Calculated properties

detailed balance with unit sticking on rev-vdW-DF2 run on tetragonal MoSi2(112) slab, Si-terminated, with adsorbed atomic F (remark: this method missed its lab check on binding energies) finished: log10 k_des (s⁻¹) at 200 °C = -44.7, log10 k_des (s⁻¹) at 300 °C = -34.3, log10 k_des (s⁻¹) at 400 °C = -27.1
DD-PBE0 + transition-state theory with r2SCAN prefactors run on hydrogen interstitial defect in amorphous In-Ga-Zn oxide of metal composition In:Ga:Zn = 3:2:1, 174-atom model no. 4 (remark: a learned potential made the glass; the activation energy is too high, to judge by measurements) finished: log10 of the defect diffusion coefficient in cm²/s for charge state +1 at 100 °C = -17.9, log10 of the defect diffusion coefficient in cm²/s for charge state +1 at 200 °C = -14.4, log10 of the defect diffusion coefficient in cm²/s for charge state +1 at 300 °C = -12.2, log10 of the defect diffusion coefficient in cm²/s for charge state +1 at 400 °C = -10.7
TASK run on hydrogen interstitial near the heterointerface of an amorphous Al2O3 film on amorphous In3GaZn2O8, within amorphous In3GaZn2O8, 5.3 Å off interface 1, attached to 1 O in charge state q = +1, to 1 In and 1 Zn in charge state q = -1 (remark: one site in one model; shallow levels aren't counted) finished: charge state stable throughout the band gap of amorphous In3GaZn2O8 = 1 e
binary-encounter-Bethe (BEB) theory on Hartree-Fock orbitals with an ωB97M-V threshold run on gaseous O3, name: ozone (remark: not checked against measurements; its ionization threshold is unsure; spin-contaminated) finished: total electron ionization cross section at 200 eV = 3.49 Å², total electron ionization cross section at 500 eV = 2.30 Å², total electron ionization cross section at 1000 eV = 1.46 Å²
r2SCAN ΔSCF on r2SCAN+rVV10 geometries run on bare TiN(100), F atom (in F2S, which has no bond to the surface; bonded to S; one of 2 alike) of reacted SF6 (split into F2S (with no bond to the surface) and 4 × F (on Ti)), coverage 0.86 per nm² (remark: not checked against measurements; other products may be lower) finished: ΔBE_initial(F 1s) vs. F bonded to S in SF6(g), with Φ of the adsorbate-free surface added = -3.41 eV
r²SCAN run on one H substituting for O in amorphous In-Sn-Zn oxide (In:Sn:Zn = 3:1:2), defect charge -1, H bridging Zn and In at 1.65 and 1.97 Å respectively, H to nearest O 2.33 Å (remark: a learned potential made the glass; this method's wavenumbers just missed their lab check) finished: ω_max of H (harmonic) = 1602 cm-1, QTAIM charge of H = -0.47 e
ωB97M-V//ωB97X-D3(BJ) run on the gas-phase dissociation SnH3Et → SnH2Et + H (remark: not checked against measurements) finished: energy required to break the bond at T = 0 K = 3.21 eV
PBE0-D3(BJ)//ωB97X-D3(BJ) run on gas-phase dissociative ionization e⁻ + BMe2Cl → BMe2 + Cl⁺ + 2 e⁻ (remark: not checked against measurements) finished: thermodynamic threshold energy at 0 K = 18.25 eV
GGA-PBEsol run on perovskite CaTiO3 with 1 Ge for Ti in 8 formula units, stress-free, space group P-1, pseudocubic axes a ≤ b ≤ c (remark: the same calculation in r2SCAN+rVV10 missed its lab check) finished: a-axis soft-mode frequency = 70 cm-1, polar soft-mode frequency ωSM along b = 63 cm-1, soft phonon frequency for polarization along c = 63 cm-1, relative contribution of the soft mode to the lattice dielectric constant along a = 0.23, soft-mode fraction of the ionic dielectric constant along b = 0.18, soft-mode fraction of the ionic dielectric constant along c = 0.71
rev-vdW-DF2 run on alpha-Ti (P63/mmc) finished: maximum phonon frequency without non-analytical term correction (NAC) = 282 cm-1, zero-point vibrational energy (ZPVE) = 0.034 eV per atom, lattice vibrational entropy at T = 298 K per mol of formula units = 30.4 J/(mol K)
ωB97M-V//r2SCAN+rVV10 run on amorphous SiO2 with 4.1 OH per nm², reaction O-SiPh(OMe)2* + H2O → O-SiPh(OH)(OMe)* + MeOH (co-reactant's ligand exchange; following O-H* + SiPh(OMe)3 → O-SiPh(OMe)2* + MeOH; the grafted Si is bonded to one O of the surface), 1.45 nm² cell (remark: r2SCAN+rVV10 missed its lab check on barriers; a higher saddle may lie on the way; one patch of a glass that a learned potential made) finished: activation energy with respect to the adsorbed reactant = 1.24 eV, ETS relative to separated reactants = 0.66 eV, reverse activation energy from the adsorbed products = 0.84 eV
PBE0-D3(BJ) on r2SCAN+rVV10 geometries run on bridged organosilica glass (SiCOH) with 25% CH2 and 75% O bridges (simulated as Si32C16O48H32), reaction Si-O + HBr → Si-Br + H-O of one molecule with one Si-O bond, arithmetic mean across 3 typical bonds (remark: the same calculation in r2SCAN+rVV10 missed its lab check on reaction energies; the glass is a bond-switching model; at some sites the attacked bond doesn't fully break) finished: ΔE_rxn (vs. free molecule + empty glass, negative = favourable) = 1.03 eV
LAK run on Al on W's site in a stack of orthorhombic Hf0.5Zr0.5O2 between W(001) electrodes with 6.0 more O per nm², interface 1, electrode-side interfacial plane, coordination 2 O + 6 W, 7.5×10^13 cm^-2 (remark: one site in one model; only its sign was checked against measurements) finished: change in n-type Schottky barrier height, ΔSBH_n (positive with rising EWF) = -0.15 eV
HSE06 (partly with r2SCAN force constants) + T-matrix and Boltzmann transport run on wurtzite BeO (P63mc), Hf substituting for Be, direction-averaged, q = +2, n_def = 1e20 cm⁻³, carrier-phonon scattering not included (remark: the same calculation in r2SCAN missed its lab check on dopants that give free carriers; rough, as a distortion around the defect is nearly unstable) finished: phonon thermal conductivity at 300 K with the defect's mass mismatch but unchanged force constants = 190 W/(m K)
r²SCAN run on a-InGaZnO4 (low density, 4.75 g/cc), H that isn't a hydroxyl's at interstitial H (charge 0; with a neutral H atom or a hole on O) (remark: a learned potential made the glass; such forms are almost never the stable ones; some sites aren't minima in HSE06; most sites ionize in HSE06) finished: A_iso(¹H) (avg. of 7 sites) = 788 MHz, A_iso(¹H) (min. of 7 sites) = 509 MHz, maximum isotropic ¹H hyperfine coupling constant over 7 sites = 1160 MHz, SD (1σ) of ¹H a_iso over 7 sites = 237 MHz
GGA-PBEsol run on magnesium-doped Hf0.5Zr0.5O2 in the polar Pca2_1 phase, Mg on 3.12% of cation sites with compensating V_O on 1.56% of O sites, polar-phase (001) in-plane lattice, ε∥ = -1%, this phase in its lowest-energy epitaxial orientation, single quasirandom Zr16Hf15MgO63 supercell (remark: not checked against measurements) finished: film energy relative to the polar orthorhombic phase (Pca2_1) film = 0.0 meV per formula unit
HSE run on wurtzite Zn0.67Mg0.33O with Hf on 2.08% of the cation sites and compensating vacancies on 2.08% of the cation sites, stress-free, one quasi-random Zn30Mg16HfO48 cell, single domain (remark: not checked against measurements) finished: piezoelectric modulus e33 = 1.60 C/m², piezoelectric modulus e31 = -0.51 C/m², piezoelectric modulus e15 = -0.37 C/m², clamped-film piezoelectric coefficient e31,f = -1.50 C/m²
r2SCAN-D4/SMD//B3LYP-D4 run on the aqueous cleavage of the Ge-Te bond of GeH2(OH)-TeGeH3 (a cluster model of GeTe) by OH⁻, 3 further explicit waters, etchant at 1 mol/L, direct path with no adduct (remark: this method missed its lab check; the change with temperature is unreliable) finished: log10 of the Eyring rate constant per bond (s⁻¹) at 80 °C and 1 M etchant = 5.0
PBEsol ΔSCF on HSE06 geometries run on HfO2 on SiO2 (both amorphous, model 2), O atom (bonded to 4 Hf at 2.11 to 2.39 Å; 2.6 Å into the amorphous HfO2 from the interface) in a stack (remark: atoms' shifts narrowly missed their lab check; one small model of the interface) finished: O 1s CLS vs. mean BE inside a-HfO2 = 0.06 eV, initial-state shift ΔEB of the O 1s level relative to its mean in the interior of the amorphous HfO2 = 0.07 eV, final-state contribution to the O 1s core-level shift relative to the mean line inside the amorphous HfO2 = -0.01 eV
rev-vdW-DF2 run on adsorbed O3 on Rh(211) (remark: some starts fell apart, so it may be short-lived) finished: ΔE_ZPE,ads = -0.01 eV, adsorbate net charge from Bader charge analysis = -0.70 e, adsorption-induced work function change at a coverage of one adsorbate per 1.07 nm² = 0.47 eV, upper end of the adsorbate's harmonic vibrational spectrum = 781 cm-1
optB88-vdW//rev-vdW-DF2 run on adsorbed SiHCl2 on Mo(110) (remark: the same calculation in rev-vdW-DF2 missed its lab check; some starts fell apart, so it may be short-lived) finished: E_f [HCl(g)/SiH4(g)/H2(g) reference] = -3.71 eV
scalar-relativistic LDA run on an isolated pair of neutral Ni and Os atoms, lowest electronic state found, relative to the separate atoms (remark: not checked against measurements) finished: pair potential V(r) at r = 0.8 Å = 406.4 eV, pair potential V(r) at r = 0.9 Å = 234.5 eV
scalar-relativistic PBE0 run on strontium–bismuth neutral-atom pair in isolation, lowest-energy electronic solution found, vs. two non-interacting atoms (remark: not checked against measurements; lacks spin-orbit coupling, which matters here) finished: pair potential V(r) at r = 1.8 Å = 15.26 eV, pair potential V(r) at r = 2 Å = 7.201 eV, pair potential V(r) at r = 2.2 Å = 3.039 eV, pair potential V(r) at r = 2.4 Å = 0.996 eV, pair potential V(r) at r = 2.6 Å = -0.171 eV, pair potential V(r) at r = 2.8 Å = -0.762 eV
r2SCAN+rVV10 run on substrate-free ZrO2 film 5 cation layers thick, cut parallel to the (100) plane of the non-polar Pbcn crystal, indexed with a = 5.0 Å, b = 5.6 Å, c = 5.2 Å, no adsorbates (remark: not checked against measurements; the Pbcn crystal isn't quite a minimum; it may have no barrier to the lower form; only metastable) finished: mean cation–anion bond length in cation layer 1 (numbered from the surface, average of the two faces) = 2.061 Å, mean cation–anion bond length in cation layer 2 (numbered from the surface, average of the two faces) = 2.141 Å, mean cation–anion bond length in cation layer 3 (numbered from the surface, average of the two faces) = 2.104 Å